Calculated properties

Task: estimate the RPBE + defect scattering theory result for V_Al in Al₂Ca (space group No. 227) (remark: not checked against measurements).
Answer: residual resistivity per atomic percent in the dilute limit 15.3 μΩ cm per at.%

Q: What does RPBE + defect scattering theory give for off-center substitutional C at the W site in Si₃W₅ (space group No. 140) (W site, Wyckoff 4b) (remark: not checked against measurements; may not be converged with the cell's size; spin-orbit coupling would change it)?
A: The orientationally averaged specific residual resistivity (dilute limit) is 47.0 μΩ cm per at.%.

Task: estimate the LAK + defect scattering theory result for Zr vacancy in ZrAl (space group Cmcm) (remark: not checked against measurements).
Answer: orientationally averaged specific residual resistivity (dilute limit) 44.7 μΩ cm per at.%

Task: estimate the RPBE + defect scattering theory result for Alᵢ in Al₃Zr (space group No. 221) (remark: not checked against measurements; another form may be the real one).
Answer: residual resistivity per atomic percent in the dilute limit 12.8 μΩ cm per at.%